Fe<sub>8</sub>Si (I4/mmm) by r2SCAN meta-GGA → net moment 2.3 μB per atom